| compound | space group | case | theory | remark | result | experiment |
|---|---|---|---|---|---|---|
| In4S5 | I4/m | - | r2SCAN+rVV10 | - | transport spin polarization (negative if minority spins dominate) 0.00 %; RMS Fermi velocity v<sub>F</sub>,rms 8.19 10⁵ m/s; minimum plasma energy ħω_p over all directions 3.17 eV; ρλ product 26.7 10⁻¹⁶ Ω m²; best-axis resistivity scaling figure of merit ρ<sub>0</sub> × λ 16.4 10⁻¹⁶ Ω m²; worst-axis ρλ product 38.9 10⁻¹⁶ Ω m² | - |
| Ba2YO4 | I4/mmm | - | r2SCAN | - | V/N 18.4 Å³/atom | - |
| Zn<sub>2</sub>AsI(010) surface | Pna2<sub>1</sub>, #33 | - | r2SCAN+rVV10 | - | surface energy 0.46 J m-2 | - |
| FePtP<sub>6</sub> | Pn-3, #201 | - | HSE06 | - | calculated band gap 0.50 eV | - |
| Ba<sub>2</sub>Mn<sub>2</sub>TiSi<sub>2</sub>O<sub>9</sub>(PO<sub>4</sub>) | P-1, #2 | - | r2SCAN+U | - | bulk modulus B<sub>0</sub> 83 GPa | - |
| LiGeN | R3m | (0001) surface | r2SCAN+rVV10 | may be polar | surface energy 1.01 J m-2 | - |
| Ba<sub>2</sub>PdO<sub>3</sub> | Immm, #71 | - | r2SCAN | - | E<sub>f</sub> -2.20 eV per atom | - |
| Lu9Fe5C9 | P21/m | - | r2SCAN | - | shear modulus 79 GPa; Young modulus 195 GPa | - |
| ZnGaAl2 | R3m | - | r2SCAN+rVV10 | - | E<sub>f</sub> 0.06 eV per atom | - |
| Hg<sub>2</sub>TlBi<sub>2</sub> | I4/mmm, #139 | - | r2SCAN+rVV10 | - | V/N 28.4 Å³/atom | - |
| RuGa<sub>2</sub>Al | P4<sub>2</sub>/mnm, #136 | - | r2SCAN | - | shear modulus 71 GPa; Young modulus 178 GPa | - |
| TlYO<sub>3</sub> | Ibca, #73 | - | r2SCAN, of the electrons alone, at long wavelengths | - | birefringence Δn 0.021; index of refraction (n) 2.237 | - |
| Na2SnGeS3 | Cm | - | r2SCAN | - | density 3.29 g/cm^3; formation energy ΔE<sub>cp</sub> relative to the most competing phases 59 meV/atom; cohesive energy of the solid 3.42 eV per atom | - |
| Cd<sub>3</sub>In<sub>2</sub>Se<sub>6</sub> | P-3m1, #164 | - | r2SCAN+rVV10 | - | E<sub>f</sub> -0.61 eV per atom | - |
| Cu<sub>3</sub>AsO<sub>4</sub> | Pc, #7 | non-spin-polarized | r2SCAN+U | - | E<sub>f</sub> -0.92 eV per atom | - |
| LiLa<sub>2</sub>O<sub>2</sub>(AsO<sub>4</sub>) | P2/c, #13 | - | r2SCAN | - | density 5.41 g/cm^3; formation energy ΔE<sub>cp</sub> relative to the most competing phases 41 meV/atom; cohesive energy of the solid 5.75 eV per atom | - |
| Si<sub>6</sub>O<sub>9</sub>N<sub>2</sub> | R-3c, #167 | - | r2SCAN+rVV10 | - | V/N 12.8 Å³/atom | - |
| MgSbSiF<sub>9</sub> | R3c, #161 | - | r2SCAN+rVV10 | - | calculated minimum direct energy gap 6.04 eV | - |
| Mo<sub>3</sub>Sb<sub>4</sub>AsTe<sub>2</sub>(111) surface | I4/mmm, #139 | - | r2SCAN+rVV10 | - | surface energy 1.33 J m-2 | - |
| NaLi3Ag2Sb2 | P-4m2 | - | r2SCAN | - | density 5.48 g/cm^3; formation energy ΔE<sub>cp</sub> relative to the most competing phases 17 meV/atom; cohesive energy of the solid 2.55 eV per atom | - |
| NH<sub>4</sub>GeBO<sub>4</sub> | Pna2<sub>1</sub>, #33 | - | r2SCAN | - | CB to CB+1 separation ΔE at the CBM k-point 1.64 eV; closest approach in energy of the top valence band to the next lower band around the VBM 0.00 eV; m<sub>h</sub>* along the lightest direction 9.39 m₀; effective hole mass m<sub>h</sub>* along the direction of largest mass 12.17 m₀; energy separation between the VBM and the opposite-spin valence band edge 0.00 eV; vertical energy spacing from the valence band edge to the next band below 0.21 eV | - |
| LiBO<sub>2</sub> | I-42d, #122 | temperature: 300 | Boltzmann equation in the hybrid HSE06 | - | orientationally averaged κ<sub>ph</sub> at T = 300 K from the BTE with HSE06 force constants 36.12 W/m·K; lowest principal lattice thermal conductivity (LTC) at 300 K from an HSE06 phonon BTE calculation 35.12 W/m·K; κ<sub>L</sub> anisotropy (max/min) at 300 K from the HSE06 phonon BTE 1.09; avg. phonon linewidth/frequency (300 K, BTE, HSE06) 0.80 %; wave-like tunneling fraction of κ<sub>L</sub> at 300 K from the Boltzmann transport equation with HSE06 1.00 % | - |
| MgTi(PO<sub>4</sub>)<sub>2</sub> | C2/m, #12 | - | r2SCAN | - | bulk modulus B<sub>0</sub> 89 GPa | - |
| chalcopyrite In<sub>0.5</sub>Ga<sub>0.5</sub>As | - | - | r2SCAN+rVV10 | - | κ<sub>L</sub> along a at 300 K (BTE, r2SCAN) 17.28 W/m·K; component of the lattice thermal conductivity tensor along b at 300 K (DFT-r2SCAN, BTE) 17.28 W/m·K; κ<sub>L</sub> along c at 300 K (r2SCAN-BTE) 15.34 W/m·K; phonon mean free path at 50% cumulative lattice thermal conductivity at 300 K (BTE, r2SCAN) 279.7 nm; mean κ<sub>lat</sub> at 300 K with no phonon–isotope scattering (r2SCAN phonon BTE) 16.70 W/m·K; four-phonon contribution to the total scattering rate of heat-carrying phonons at 300 K (BTE, r2SCAN) 10.0 % | In0.5Ga0.5As (alloy, F-43m): thermal conductivity 0.05 W/(cm K), or 5 W/(m K) (polycrystal, lattice part, minimum of the alloy series) |
| Ta3Te2 | I4/mmm | - | r2SCAN+rVV10 | - | E<sub>f</sub> -0.29 eV per atom | - |
| Sb<sub>2</sub>TeS<sub>2</sub> | R-3m, #166 | - | r2SCAN+rVV10 | - | V/N 27.0 Å³/atom | - |
| Ta<sub>6</sub>AlSn(312) surface | Pm-3, #200 | - | PBEsol | - | surface energy 2.32 J m-2 | - |
| Ba3WO6 | C2/c | - | r2SCAN+U | - | V/N 16.3 Å³/atom | - |
| Mn<sub>4</sub>CuGa<sub>2</sub> | I4/mmm, #139 | - | r2SCAN | - | E<sub>f</sub> -0.13 eV per atom | - |
| NaLaSn<sub>2</sub>(P<sub>2</sub>S<sub>6</sub>)<sub>2</sub> | P1, #1 | - | HSE06 | - | calculated band gap 2.90 eV | - |
| Ag<sub>3</sub>GaAl<sub>4</sub> | R-3m, #166 | - | r2SCAN | - | calculated band gap 0.00 eV | - |
| ordered Cd<sub>0.5</sub>Zn<sub>0.5</sub>S | I-42d, #122 | - | a fit to the RPA's screening (on r2SCAN's bands) | - | inverse screening length 1.26 Å⁻¹ | - |